formula, symmetry, system, theory, remark, result
PbSnO₂Te, "I4mm, tetragonal", with the lattice vectors of PbSnO₂Se, DFT-PBEsol, -, mean distance to the nearest neighbour 2.384 Å; mean distance from the Te site to its 12 nearest neighbours 3.310 Å
W₄CoCu, "R3̄m, rhombohedral", -, EAM (force field), doubtful: it relaxed to a cell whose proportions differ from the given one's by over 8%, elastic constant C44 42.57 GPa; Poisson's ratio (Hill average) 0.404; longitudinal speed of sound in a polycrystal 4.332 km/s; transverse speed of sound in a polycrystal 1.742 km/s; elastic Debye temperature 228.0 K
Rb₂PbSnCl₆, "P4/mmm, tetragonal", -, DFT-PBE, -, density 3.259 g/cm³; mean distance to the nearest neighbour 3.040 Å; lattice constant a 5.651 Å; lattice constant c 11.32 Å; mean distance from the Cl site to its 2 nearest neighbours 2.827 Å
Ta₃V, "P2/m, monoclinic", "(001) biaxial strain, ε = -1.6%", DFT-PBEsol, -, theoretical band gap 0.00 eV
Cu2WS4, -, sheet, PW91+U, -, ionization energy 5.95 eV
In₃Pb, "Cmmm, orthorhombic", -, DFT-PBEsol, -, volume 26.8 Å³/atom
Ni₄GeSi₃, "Pm, monoclinic", under uniaxial strain of +0.75% in the [001] direction, DFT (LDA), -, "density of states within about 0.2 eV of the Fermi level 0.274 states/eV per atom; energy relative to the unstrained cell 0.355 meV/atom; uniaxial stress, positive in tension 1.170 GPa"
YPt₃B, "Pm3̄m, cubic", with the lattice vectors of YRh₃B, DFT-r2SCAN, -, density of states within about 0.2 eV of the Fermi level 0.509 states/eV per atom
InAl₅N₅P, "P3m1, trigonal", -, DFT (LDA), -, density 3.940 g/cm³; mean distance to the nearest neighbour 1.942 Å; lattice constant a 3.065 Å; lattice constant c 18.17 Å; mean distance from the In site to its 4 nearest neighbours 2.854 Å
cubic TaN, -, -, LAK, -, density of states within about 0.2 eV of the Fermi level 0.388 states/eV per atom
Ni₂CuSn, "Pm3̄m, cubic", -, DFT-PBEsol, -, theoretical band gap 0.00 eV
RuCoPd₂Si₈, "P4mm, tetragonal", "(001) biaxial strain, ε = +3%", DFT-PBEsol, -, volume 14.8 Å³/atom
WMoO₄, "P6̄m2, hexagonal", under uniaxial strain of -0.5% in the [11̄00] direction, PET-MAD-S 1.6+D3(BJ) (machine-learned potential), without LO-TO splitting, highest zone-center phonon frequency 785 cm-1
GeSi2O6, C222, "+1% biaxial strain in the (001) plane, other dimensions held", DFT (LDA), -, "energy relative to the unstrained cell 1.856 meV/atom; mean in-plane stress, positive in tension 2.446 GPa"
VTiSi₄, "F222, orthorhombic", -, PET-OMat-S (machine-learned potential), -, bulk modulus 157 GPa
alpha-Ti, "P6₃/mmc, hexagonal", -, rev-vdW-DF2, -, density of states within about 0.2 eV of the Fermi level 1.031 states/eV per atom; mean Fermi velocity 2.628 10⁵ m/s